Computed values

1. hexagonal Zr5Al3C in P63/mcm, (10-10) surface plane: r2SCAN meta-GGA (remark: on (10−10), next to Zr) r²SCAN barrier height ΔE‡ for dissociating adsorbed H2O 0.30 eV, transition-state energy ETS for dissociative adsorption of H2O (r²SCAN) -0.64 eV
2. monoclinic ordered CsGa0.5Al0.5Te2 in C2: HSEsol magnetic moment per atom 0.00 μB/atom
3. La3ThO6I in C2/m: HSE06 hybrid DFT calculated Eg^dir 4.28 eV
4. monoclinic Sn9As6OS2 in Cm: r2SCAN meta-GGA volume per atom 24.6 Å3/atom
5. rhombohedral NiSi4B28As30 in R3m: r2SCAN meta-GGA density ρ 5.08 g/cm^3, E_coh per atom 4.56 eV/atom
6. tetragonal Ag2MgGeO4 in I-4: r2SCAN meta-GGA calculated band gap 0.82 eV
7. orthorhombic LaTiS3 in Pnma: r2SCAN meta-GGA magnetic moment per atom 0.00 μB/atom
8. rhombohedral CsYSc2Te4 in R3m: r2SCAN meta-GGA formation enthalpy -1.47 eV/atom